Computed values

DFT (PBE) predicts that monoclinic W3Ge2Si4 (C2/m) has an a-axis length of 12.24 angstrom, a unit-cell parameter b of 4.624 angstrom, a unit-cell parameter c of 4.623 angstrom, a theoretical density of 10.46 g/cm^3, a nearest-neighbor distance averaged over all atoms of 2.633 angstrom and a β (conventional cell) of 100.8 degrees.
DFT (r2SCAN) predicts that substitutional bismuth on the rhenium site in orthorhombic MoReS2Te2 (Imm2) (sublattice concentration 1/4) has an a-axis length of 7.600 angstrom, a unit-cell parameter b of 7.325 angstrom, a unit-cell parameter c of 10.42 angstrom, an average bond length at the dopant site (3 nearest neighbors) of 2.819 angstrom and a per-atom volume change ΔV/V0 of 8.485 %.